DFT results

## isolated slab with 6 metal-atom layers built from bulk P21/c Hf<sub>0.5</sub>Zr<sub>0.5</sub>O<sub>2</sub> in the (001) orientation, Hf and Zr in alternate planes, 2×1 cell, bare, doped with 1 Y for Hf and 1 interstitial H per 53 Å² cell, dopants in the second cation layer at the face with the lower vacuum level before doping
r²SCAN+rVV10 results
remark: not checked against measurements; includes a move of the H to the surface
avg. effective CN of Y: 6.5
mean Y bond distance: 2.256 Å
average Bader charge on the yttrium atoms: 2.24 e
min. Y–H dist.: 4.91 Å
average change in bond vectors far from the dopants: 0.01 Å